Computed values

Al(111)/w-Al0.67Sc0.33N(0001)/Al(111) capacitor in short circuit, 8 cation planes thick, ordered alloy with zigzag chains of the rarer cation, fcc Al strained to fit the film, abrupt single-domain model, with 1 N added for each outermost cation at its top interface by PBEsol on r2SCAN+rVV10 geometries (remark: not checked against measurements; an electrode reconstructed) -> energy difference between the polarities (polarized up minus down) 0.75 J/m²
shorted metal-ferroelectric-metal structure of Pca2_1 Hf0.5Zr0.5O2(001) with Ti-terminated TiN(111) as top and bottom electrodes, 8 cation planes thick, ordered alloy, rock-salt TiN strained to fit the film, abrupt single-domain model, polarization counted from cubic fluorite, with 1 O added for each outermost cation at its top interface by spin-polarized r2SCAN+rVV10 on geometries relaxed without spin (remark: not checked against measurements) -> energy difference between the polarities (polarized up minus down) -0.15 J/m²
tetragonal (P4mm) PbTiO3(001) sandwiched between RuO2-terminated SrRuO3(001) electrodes under short-circuit conditions, 17 cation planes thick, ending in PbO, cubic perovskite SrRuO3 strained to fit the film, abrupt single-domain model, with Ba in place of all the outermost cations at its top interface by spin-polarized r2SCAN+rVV10 on geometries relaxed without spin (remark: not checked against measurements) -> energy difference between the polarities (polarized up minus down) 0.05 J/m²
T-phase (P4mm) PbTiO3 (001) layer between two grounded Pt (001) contacts, 17 cation planes thick, ending in TiO2, fcc Pt strained to fit the film, abrupt single-domain model, with Nb in place of all the outermost cations at its top interface by PBEsol with a finer k-mesh on r2SCAN+rVV10 geometries (remark: not checked against measurements) -> energy difference between the polarities (polarized up minus down) -0.50 J/m²
a shorted capacitor of tetragonal (P4mm) BaTiO3 (001) between Ru-ended RuAl(001) electrodes, 16 cation planes thick, ending in TiO2 below and BaO above, CsCl-type RuAl strained to fit the film, abrupt single-domain model by spin-polarized r2SCAN+rVV10 on geometries relaxed without spin (remark: not checked against measurements; the electrode is strained by up to 5.9%) -> energy difference between the polarities (polarized up minus down) 0.10 J/m²
tetragonal (P4mm) BaTiO3(001) sandwiched between SrO-terminated SrRuO3(001) electrodes under short-circuit conditions, 17 cation planes thick, ending in TiO2, cubic perovskite SrRuO3 strained to fit the film, abrupt single-domain model, with Zr in place of all the outermost cations at its top interface by PBEsol with a finer k-mesh on r2SCAN+rVV10 geometries (remark: not checked against measurements) -> energy difference between the polarities (polarized up minus down) 0.01 J/m²
a shorted capacitor of tetragonal (P4mm) BaTiO3 (001) between Ir-ended IrAl(001) electrodes, 16 cation planes thick, ending in TiO2 below and BaO above, CsCl-type IrAl strained to fit the film, abrupt single-domain model by spin-polarized r2SCAN+rVV10 on geometries relaxed without spin (remark: not checked against measurements; the electrode is strained by up to 6.2%) -> energy difference between the polarities (polarized up minus down) -0.53 J/m²
RhAl(001)/PbTiO3(001)/RhAl(001) capacitor (P4mm film, Rh-terminated electrodes) under short-circuit boundary conditions, 16 cation planes thick, ending in TiO2 below and PbO above, CsCl-type RhAl strained to fit the film, abrupt single-domain model by RPBE on r2SCAN+rVV10 geometries (remark: not checked against measurements; the electrode is strained by up to 7.8%) -> energy difference between the polarities (polarized up minus down) -1.87 J/m²
a shorted capacitor of polar (Pca21) Hf0.5Zr0.5O2 (001) between Mo(110) electrodes, 8 cation planes thick, ordered alloy, bcc Mo strained to fit the film, abrupt single-domain model, polarization counted from cubic fluorite, with Y in place of all the outermost cations and 1/2 O removed for each outermost cation at its top interface by PBEsol with a finer k-mesh on r2SCAN+rVV10 geometries (remark: not checked against measurements) -> energy difference between the polarities (polarized up minus down) -0.69 J/m²
T-phase (P4mm) PbTiO3 (001) layer between two grounded Pd (001) contacts, 16 cation planes thick, ending in TiO2 below and PbO above, fcc Pd strained to fit the film, abrupt single-domain model by RPBE on r2SCAN+rVV10 geometries (remark: not checked against measurements) -> energy difference between the polarities (polarized up minus down) -2.00 J/m²
a shorted capacitor of wurtzite Al0.67Sc0.33N (0001) between Pt(111) electrodes, 8 cation planes thick, ordered alloy with zigzag chains of the rarer cation, fcc Pt strained to fit the film, single domain, with 1 N added for each outermost cation at its top interface by PBEsol with a finer k-mesh on r2SCAN+rVV10 geometries (remark: not checked against measurements; an interface reacted) -> energy difference between the polarities (polarized up minus down) -1.25 J/m²
(001)-oriented polar orthorhombic Hf0.5Zr0.5O2 (space group Pca2_1) between short-circuited (110)-oriented tungsten electrodes, 8 cation planes thick, ordered alloy, bcc W strained to fit the film, abrupt single-domain model, polarization counted from cubic fluorite, with 1/2 O added and 1/2 H added for each outermost cation at its top interface by PBEsol with a finer k-mesh on r2SCAN+rVV10 geometries (remark: not checked against measurements) -> energy difference between the polarities (polarized up minus down) 0.03 J/m²